DFT results

According to OFR2, Hf4GaGeC2 (P-6m2) has a density of electronic states g(E) within roughly 0.2 eV on either side of the Fermi level of 0.336 states/eV per atom.
At the r2SCAN level, In4NPAs2 (P3m1) shows an E_form of -0.15 eV per atom.
At the HSE06 level, Ta3WS6 (R3) shows a calculated band gap of 0.00 eV.
According to SevenNet-l3i5 (machine-learned potential), SnSc2Te4 (R3m) (remark: doubtful: it includes the strain energy of another functional's geometry) has an E_form of -0.90 eV per atom.